compound, space group, case, theory, remark, IP [eV]
PbCoMnF6 (2-1-12), P312, -, DFT-r2SCAN, -, 5.10
YScS3 (100), Fddd, -, DFT-r2SCAN, -, 5.49
Li3MgTaO5 (11-1), P-1, -, DFT-PBEsol, -, 5.73
CaO, P63/mmc, (11-24) surface, DFT-r2SCAN, -, 4.06
barium aluminum niobate (Ba2AlNbO6), R-3m, (01-18)-oriented surface, DFT-r2SCAN, -, 5.36
Cs2MgCl4 (001), Pnma, -, r2SCAN+rVV10, -, 6.53
KBiTe2 (10-14), R-3m, -, r2SCAN+rVV10, -, 4.84
dysprosium oxyfluoride (DyOF), P4/nmm, (101)-oriented surface, DFT-r2SCAN, 4f levels left out, 6.30
barium cyanamide (BaCN2), I4/mcm, (112)-oriented surface, DFT-r2SCAN, -, 3.83
CsErS2 (10-14), R-3m, -, DFT-r2SCAN, 4f levels left out, 4.41
ScRhTe (110), F-43m, -, DFT-r2SCAN, -, 3.59
Nd2Mn2O7 (211), Fd-3m, -, DFT-r2SCAN, 4f levels left out, 4.74
CuHgBeAlTe4 (010), Pc, -, r2SCAN+rVV10, -, 5.10
lead(II) oxide (PbO), I41/a, (101)-oriented surface, DFT-r2SCAN, -, 4.38
NaTiSi2O6 pyroxene (110), C2/c, -, DFT-r2SCAN, -, 3.61
In3W4Se11 (0001), P-3, -, r2SCAN+rVV10, -, 5.40